We ran HSE06 on r²SCAN+rVV10 geometries on wurtzite AlN with 16.7% Yb on the cation sublattice (stress-free, single Al40Yb8N48 special quasirandom structure, collective polarization reversal through the hexagonal-BN-like intermediate) (remark: 4f levels left out) and found that its theoretical energy band gap (at the transition state) is 3.52 eV.
We ran RPBE//rev-vdW-DF2 on the reaction Al(C2H5)3Cl* → Al(C2H5)2Cl* + C2H5* on Al-terminated Al3Ta(110) (remark: this method puts whole depositions too far uphill) and found that its reaction energy at infinite separation of the adsorbed species is -0.37 eV.
When RuO4 adsorbed on a full inhibitor layer of ethanethiol (bound by EtSH → C2H5S* + ½ H2; 6.1 per nm²), less one molecule per cell, on bare Cu(111) (1.48 nm² cell) is calculated with transition-state theory on r²SCAN+rVV10 (remark: not checked against measurements; the inhibitors move aside, over an unknown barrier; with estimated vibrations), the k_B T² d ln k_des/dT for molecular desorption at 250 °C is 3.00 eV, the log10 A (s⁻¹), molecular desorption, 250 °C is 17.0, the log10 of the first-order rate constant for molecular desorption in s⁻¹ at 150 °C is -18.8, the log10 of the first-order rate constant for molecular desorption in s⁻¹ at 250 °C is -11.9 and the log10 of the first-order rate constant for molecular desorption in s⁻¹ at 350 °C is -7.3.
When the reaction Pt(CH3)2(Cp)* → Pt(CH3)(Cp)* + CH3* on Si-terminated PtSi(011) (axes b < a < c) is calculated with harmonic transition-state theory on r²SCAN+rVV10//rev-vdW-DF2 (remark: the same calculation in rev-vdW-DF2 missed its lab check on barriers; the surface itself rearranges; the barrier may be far too high, as the path may not begin at the reactant's lowest pose), the 300 °C reverse rate constant per site at unit coverages, log10(k/s⁻¹) is -4.9.
We ran DD-RSH-CAM on the Cu_Hf defect in HfZrO4 (P-1) (chemically ordered alloy) (remark: less sure for a partly filled d or f shell; this method missed its lab check) and found that its trap level E_t − E_v (+/2−) is 1.76 eV, its trap depth E_c − E_t (+/2−) is 4.76 eV, its trap level E_t − E_v (2−/3−) is 5.72 eV and its trap depth E_c − E_t (2−/3−) is 0.80 eV.
We ran RPBE//rev-vdW-DF2 on CH3CCHC adsorbed on Ni/Si-terminated NiSi(111) (remark: the same calculation in rev-vdW-DF2 missed its lab check) and found that its energy of formation from CH4(g) and H2(g) is 4.98 eV.
When the gas-phase dissociation AsH2(OEt)⁻ → AsH2⁻ + OEt is calculated with ωB97M-V//ωB97X-D3(BJ) (remark: not checked against measurements; a structure keeps a stray imaginary mode; the ion is at best metastable), the dissociation energy (T = 0 K) is 1.20 eV.
We ran ωB97M-V/SMD//B3LYP-D4 with 12 explicit outer waters on [MoO3(H3SiO4)2(H2O)]²⁻(aq) (octahedral, singlet, ligand bound by 2 O, protonated at O ×6; ligand, in any protonation state: silicate) and found that its sum of IAO charges on the outer-shell water molecules is -0.14 e.
When the reaction HfCp(NMe2)3 → C11H22HfN3* + H* (by C-H scission; HfCp(NMe2)3 = (cyclopentadienyl)tris(dimethylamido)hafnium) at a full inhibitor layer of benzaldehyde (bound by benzaldehyde → C7H5O* + ½ H2; 2.0 per nm²) on bare W(110) (1.48 nm² cell, gas at 10 Pa) is calculated with transition-state theory on rev-vdW-DF2//r²SCAN+rVV10 (remark: not checked against measurements; an unconfirmed saddle; with estimated vibrations), the Arrhenius activation energy at 250 °C, relative to the adsorbed state is 0.79 eV, the log10[k(250 °C)/s⁻¹] for the adsorbed precursor state reacting is 0.6 and the log10 of the reaction probability at 250 °C is -11.9.
When the argon–antimony neutral-atom pair in isolation (lowest state found, E(AB) − E(A) − E(B)) is calculated with scalar-relativistic PBE0 (remark: not checked against measurements), the pair interaction energy at an interatomic distance of 1.2 Å is 77.09 eV, the pair interaction energy at an interatomic distance of 1.3 Å is 53.28 eV, the pair interaction energy at an interatomic distance of 1.4 Å is 36.68 eV, the pair interaction energy at an interatomic distance of 1.5 Å is 25.25 eV, the pair interaction energy at an interatomic distance of 1.6 Å is 17.46 eV and the pair interaction energy at an interatomic distance of 1.8 Å is 8.598 eV.
We ran r²SCAN+rVV10 with HSE06 band edges on the Mo_Ga defect in zinc-blende GaSb (dopant-favourable growth limit, (Δμ_Mo, Δμ_Ga) = (-0.13, -0.42) eV with respect to the elements) (remark: an unsure finite-size correction; not checked against measurements) and found that its defect formation energy ΔH_D,q (q = +1, E_F = E_V) is 2.26 eV, its defect formation energy ΔH_D,q (q = 0, E_F = E_V) is 2.64 eV, its defect formation energy ΔH_D,q (q = -1, E_F = E_V) is 3.41 eV and its defect formation energy with E_F halfway between the VBM and CBM is 2.64 eV.
When a Zn atom (bonded to 5 O; to 4 O without the defect; 3.22 Å from the defect) at an O vacancy (charge 0; the missing O was bonded to 3 In and 1 Ga; nearest metals In at 1.5 Å, In at 1.9 Å, Ga at 2.4 Å, In at 2.8 Å and Zn at 3.2 Å) in amorphous mixed oxide of indium, gallium and zinc in the atomic proportions 2:1:1 is calculated with HSE06 on r²SCAN geometries (remark: such values missed their lab check; a learned potential made the glass; includes a lasting rearrangement of the glass), the ⁶⁷Zn quadrupolar coupling constant C_Q is 18.3 MHz.
We ran B2GP-PLYP-D3(BJ)//ωB97X-D3(BJ) on the gas-phase electron-impact dissociative ionization e + MnOBr → MnBr⁺ + O + 2e (remark: not checked against measurements) and found that its 0 K thermochemical threshold energy is 11.50 eV.
We ran DD-RSH-CAM on the N_O defect in α-quartz GeO2 (remark: this charge state isn't settled) and found that its nearest-neighbour N–Ge distance, charge state -1 is 1.72 Å and its displacement of N from the lattice site in charge state -1 is 0.27 Å.
When W(CO)6 on Mo(110) with one threefold-hollow O per two surface Mo atoms in a (2×1) arrangement (0.89 intact molecules per nm²) is calculated with rev-vdW-DF2 (remark: not checked against measurements; at best metastable, as a reacted form is lower in r2SCAN+rVV10), the ΔE_ads (negative means binding) is -0.53 eV.
When the W_In-V_Ga complex in InGaZnO4 (P2/m) (Ga and Zn ordered in rows, charge +2, spin 1, on the In site with 6 O at a mean 2.19 Å, about C1 symmetry, nucleus: W with 7 O at 1.79 to 2.44 Å, part of the defect, 4.5 Å from the atom with the most spin) is calculated with HSE06 (remark: transition-metal guests' couplings missed their lab check; the PAW potential made test molecules' isotropic parts too large; the isotropic part lacks core polarization; in a test radical the isotropic part was over 25% off the all-electron value), the ¹⁸³W Fermi contact coupling a_iso is 0.07 MHz.